Compound  Symmetry  Case  Theory  Remark  Theoretical minimum vertical band gap [eV]
monoclinic Cl₂La₂P₂Sr  No. 9  +1% biaxial strain in the (001) plane  DFT (PBE)  -  1.171
GeSi3O8  P3  +1.2% biaxial strain in the (0001) plane  PBE0@PBE  -  7.420
monoclinic BiGe₂Sb₃Te₈  No. 8  -  rev-vdW-DF2  doubtful: the gap is so narrow that the bands may be crossed or inverted  0.115
cubic Ba₂O₆PaY  No. 225  -  DFT (PBEsol)  -  3.587
tetragonal Cl₆Cs₂GeSn  No. 123  -  HSE06@PBE  -  0.714
monoclinic Ag₄Br₅Na  No. 12  +2.4% biaxial strain in the (001) plane, other dimensions held  GFN1-xTB (tight binding)  -  2.216
orthorhombic AsGaIn₃P₃  No. 25  +2.4% biaxial strain in the (001) plane  PW91  doubtful: the gap is so narrow that the bands may be crossed or inverted  0.109
orthorhombic O₆Pb₂TiZr  No. 25  -2.25% biaxial strain in the (001) plane  DFT (PBEsol)  -  2.311